Simulation summary

When Eu2Au5C4 (Fmmm) is calculated with PBE+U, the cell parameter a is 5.927 Å, the cell parameter along the b axis is 10.67 Å and the lattice parameter c is 11.75 Å.

When ordered Sc0.75In0.25N (P-43m) ((111) biaxial strain, ε = +1%) is calculated with PBE, the cell parameter a is 4.950 Å, the ρ is 4.187 g/cm3, the mean NN distance is 2.124 Å, the shortest N nearest-neighbour distance is 2.111 Å, the maximum first-shell N–neighbour separation r_max is 2.211 Å and the out-of-plane strain normal to (111) is -0.812 %.

We ran rev-vdW-DF2 on ordered Si2.5Ge0.5C2 (P3m1) and found that its cell parameter a is 3.056 Å, its lattice parameter c is 15.56 Å, its ρ is 3.447 g/cm3 and its mean NN distance is 1.944 Å.

We ran PBE on HoRh3Ni3Si4 (P-6m2) and found that its cell parameter a is 6.838 Å and its lattice parameter c is 3.723 Å.

We ran PBEsol on Hf2O10V2Zr (R3m) and found that its cell parameter a is 3.486 Å, its lattice parameter c is 42.18 Å, its ρ is 7.966 g/cm3 and its mean NN distance is 2.067 Å.

As measured, unstrained O2Ti (anatase, I41/amd) has a = 3.784, c = 9.507 Å and a density of 3.9 g/cm³ (theoretical density). We ran LDA on anatase O2Ti (-2% strain applied along the [001] axis) and found that its cell parameter a is 3.768 Å, its lattice parameter c is 9.277 Å, its ρ is 4.027 g/cm3, its mean NN distance is 1.919 Å, its shortest Ti nearest-neighbour distance is 1.919 Å and its maximum first-shell Ti–neighbour separation r_max is 1.956 Å.

In the lab, Cl3CsCu (P63/mmc) shows a = 7.245, c = 6.15 Å (α, hexagonal perovskite, 466 K). When high-temperature hexagonal Cl3CsCu (P63/mmc) is calculated with PBE, the cell parameter a is 7.335 Å, the lattice parameter c is 6.047 Å, the ρ is 3.569 g/cm3 and the mean NN distance is 2.704 Å.

We ran PBE+U on Li3Mn2F7 (C2/c) and found that its cell parameter a is 10.96 Å, its cell parameter along the b axis is 5.259 Å, its lattice parameter c is 9.904 Å and its β (conventional cell) is 100.0 degrees.

When Hf3ZrMo8 (R3m) (-0.8% biaxial strain in the (0001) plane) is calculated with PBEsol, the cell parameter a is 5.265 Å, the lattice parameter c is 26.21 Å, the ρ is 11.04 g/cm3, the mean NN distance is 2.788 Å, the shortest Hf nearest-neighbour distance is 3.087 Å and the maximum first-shell Hf–neighbour separation r_max is 3.281 Å.

When an atomically thin sheet of ordered GeS0.5Se0.5 is calculated with PBEsol, the cell parameter a is 3.849 Å, the cell parameter along the b axis is 4.036 Å, the mean NN distance is 2.444 Å and the thickness t measured between outermost atomic centres is 2.494 Å.

When AuGaOTe (R3m) (at 2 GPa) is calculated with LDA, the cell parameter a is 3.040 Å, the lattice parameter c is 25.80 Å, the ρ is 9.899 g/cm3, the mean NN distance is 2.457 Å and the ⟨dNN⟩ (Au site, 12-fold coordination) is 3.142 Å.

When AlCdInO4 (Imma) ((001) biaxial strain, ε = +1.5%) is calculated with PBE, the cell parameter a is 6.172 Å, the cell parameter along the b axis is 6.519 Å, the lattice parameter c is 8.804 Å, the ρ is 5.966 g/cm3, the mean NN distance is 2.027 Å and the shortest O nearest-neighbour distance is 1.926 Å.

When monoclinic AlGaO3 is calculated with PBE, the cell parameter a is 12.16 Å, the cell parameter along the b axis is 2.992 Å, the lattice parameter c is 5.785 Å, the ρ is 4.710 g/cm3, the mean NN distance is 1.866 Å and the β (conventional cell) is 104.3 degrees.

When HfN3NbTi (I4mm) is calculated with PBEsol, the cell parameter a is 3.097 Å, the lattice parameter c is 13.18 Å, the ρ is 9.492 g/cm3, the mean NN distance is 2.125 Å, the shortest N nearest-neighbour distance is 2.094 Å and the maximum first-shell N–neighbour separation r_max is 2.331 Å.

We ran PBE+U on CoF9Fe2Rb3 (P4/mmm) and found that its cell parameter a is 4.242 Å and its lattice parameter c is 12.56 Å.

We ran PBE on O5TiW (Cc) and found that its cell parameter a is 12.60 Å, its cell parameter along the b axis is 4.892 Å, its lattice parameter c is 5.519 Å, its ρ is 6.271 g/cm3, its mean NN distance is 1.821 Å and its β (conventional cell) is 103.9 degrees.

We ran r2SCAN on In3GaTe2Se2 (F222) (at 1.5 GPa) and found that its cell parameter a is 6.956 Å, its cell parameter along the b axis is 11.35 Å, its lattice parameter c is 11.52 Å, its ρ is 6.045 g/cm3, its mean NN distance is 2.865 Å and its shortest Ga nearest-neighbour distance is 3.408 Å.

When Au6CdZrSe6 (R3) is calculated with PBEsol, the cell parameter a is 7.704 Å, the lattice parameter c is 19.74 Å, the ρ is 9.130 g/cm3, the mean NN distance is 2.531 Å, the shortest Cd nearest-neighbour distance is 2.615 Å and the maximum first-shell Cd–neighbour separation r_max is 2.615 Å.

When AlGaIn2Sb4 (Fmm2) ((001) biaxial strain, ε = -1.5%) is calculated with PBE, the cell parameter a is 8.966 Å, the cell parameter along the b axis is 17.93 Å, the lattice parameter c is 13.02 Å, the ρ is 5.162 g/cm3, the mean NN distance is 2.728 Å and the shortest Al nearest-neighbour distance is 2.688 Å.

When InBP2 (R3m) (at 1.5 GPa) is calculated with PBEsol, the cell parameter a is 3.596 Å, the lattice parameter c is 18.76 Å, the ρ is 4.447 g/cm3, the mean NN distance is 2.108 Å, the shortest B nearest-neighbour distance is 1.928 Å and the maximum first-shell B–neighbour separation r_max is 2.156 Å.

We ran PBE on CoFe2Ni (P4/mmm) and found that its cell parameter a is 2.908 Å, its lattice parameter c is 5.440 Å, its ρ is 8.279 g/cm3, its mean NN distance is 2.463 Å, its shortest Co nearest-neighbour distance is 2.462 Å and its maximum first-shell Co–neighbour separation r_max is 2.908 Å.

In experiments on IK (Fm-3m) at ambient pressure, a = 7.06 Å and the density is 3.1 g/cm³. When NaCl-type IK (at 2 GPa) is calculated with r2SCAN, the cell parameter a is 6.818 Å, the ρ is 3.479 g/cm3, the mean NN distance is 3.409 Å, the shortest K nearest-neighbour distance is 3.409 Å, the maximum first-shell K–neighbour separation r_max is 3.409 Å and the dilatation ΔV/V is -11.27 %.

When In4NSb3 (Amm2) is calculated with LDA, the cell parameter a is 4.248 Å, the cell parameter along the b axis is 8.674 Å, the lattice parameter c is 12.15 Å, the ρ is 6.219 g/cm3 and the mean NN distance is 2.470 Å.

We ran PBE on AlGaIn2O6 (P-6m2) (+1.6% strain applied along the [0001] axis) and found that its cell parameter a is 3.314 Å, its lattice parameter c is 12.32 Å, its ρ is 5.987 g/cm3, its mean NN distance is 1.995 Å, its shortest O nearest-neighbour distance is 1.910 Å and its maximum first-shell O–neighbour separation r_max is 2.212 Å.